Calculated properties

According to PET-OMat-S (machine-learned potential), Cu2Pt (space group I4/mmm, No. 139) has an atomic volume of 13.1 Å3/atom.